At the r2SCAN shifted to the HSE06 gap level, rubidium plutonium oxide (Rb$_{3}$PuO$_{4}$) (P2/c) shows a refractive index at long wavelengths of 1.84, an electronic permittivity of 3.38, a refractive index at 589 nm of 1.89, a birefringence at long wavelengths of 0.132, a birefringence at 589 nm of 0.156 and a Abbe number of 17.

According to r2SCAN+rVV10 shifted to the HSE06 gap, C12H13N5O5 (P21) has a refractive index at long wavelengths of 1.80, an electronic permittivity of 3.23, a refractive index at 589 nm of 1.85, a birefringence at long wavelengths of 0.321, a birefringence at 589 nm of 0.360 and a Abbe number of 19.

At the r2SCAN+rVV10 shifted to the HSE06 gap level, Cs2ThBr6 (P-3m1) shows a refractive index at long wavelengths of 1.82, an electronic permittivity of 3.30, a refractive index at 589 nm of 1.85, a birefringence at long wavelengths of 0.017, a birefringence at 589 nm of 0.019 and a Abbe number of 31.

At the r2SCAN shifted to the HSE06 gap level, calcium vanadium oxide (Ca$_{10}$V$_{6}$O$_{25}$) (P$\bar{3}$) shows a refractive index at long wavelengths of 1.93, an electronic permittivity of 3.74, a refractive index at 589 nm of 1.98, a birefringence at long wavelengths of 0.022, a birefringence at 589 nm of 0.024 and a Abbe number of 29.

According to r2SCAN+U+rVV10 shifted to the HSE06 gap, SrMn5Cl12 (C2/m) has a refractive index at long wavelengths of 1.79, an electronic permittivity of 3.20, a refractive index at 589 nm of 1.82, a birefringence at long wavelengths of 0.044, a birefringence at 589 nm of 0.048 and a Abbe number of 41.

According to r2SCAN+rVV10 shifted to the HSE06 gap, strontium erbium selenide (SrEr$_{2}$Se$_{4}$) (Pnma) has a refractive index at long wavelengths of 2.49, an electronic permittivity of 6.22, a refractive index at 589 nm of 2.67, a birefringence at long wavelengths of 0.053, a birefringence at 589 nm of 0.074 and an onset of direct absorption at 1 per μm of 2.96 eV.

At the r2SCAN shifted to the HSE06 gap level, Re$_{3}$HS$_{4}$ (C2/m) shows a refractive index at long wavelengths of 3.02, an electronic permittivity of 9.10, a refractive index at 589 nm of 3.37, a birefringence at long wavelengths of 0.235, a birefringence at 589 nm of 0.388 and an onset of direct absorption at 1 per μm of 2.42 eV.

According to r2SCAN+rVV10 shifted to the HSE06 gap, Tl2CeAcSe4 (P2/m) has a refractive index at long wavelengths of 2.44, an electronic permittivity of 5.96, a refractive index at 589 nm of 2.57, a birefringence at long wavelengths of 0.002, a birefringence at 589 nm of 0.007 and an onset of direct absorption at 1 per μm of 3.55 eV.

At the r2SCAN+rVV10 shifted to the HSE06 gap level, YPSe$_{2}$S$_{2}$ (P$\bar{1}$) shows a refractive index at long wavelengths of 2.38, an electronic permittivity of 5.69, a refractive index at 589 nm of 2.53, a birefringence at long wavelengths of 0.191, a birefringence at 589 nm of 0.223 and an onset of direct absorption at 1 per μm of 2.51 eV.

According to r2SCAN+rVV10 shifted to the HSE06 gap, CsRbSn2As2 (P3m1) has a refractive index at long wavelengths of 3.08, an electronic permittivity of 9.47, a refractive index at 589 nm of 3.78, a birefringence at long wavelengths of 0.279, a birefringence at 589 nm of 1.005 and an onset of direct absorption at 1 per μm of 0.88 eV.

According to r2SCAN+rVV10 shifted to the HSE06 gap, cesium potassium lithium telluride (Cs$_{2}$KLiTe$_{2}$) (Ibam) has a refractive index at long wavelengths of 2.05, an electronic permittivity of 4.21, a refractive index at 589 nm of 2.18, a birefringence at long wavelengths of 0.010, a birefringence at 589 nm of 0.016 and a Abbe number of 10.

According to r2SCAN shifted to the HSE06 gap, potassium protactinium oxide (K$_{3}$PaO$_{4}$) (Cmmm) has a refractive index at long wavelengths of 1.75, an electronic permittivity of 3.07, a refractive index at 589 nm of 1.78, a birefringence at long wavelengths of 0.118, a birefringence at 589 nm of 0.125 and a Abbe number of 40.